Computed values

Q: What does r²SCAN+U give for RbVF3 (Pm-3m)?
A: The magnetic moment per atom is 0.00 μB/atom.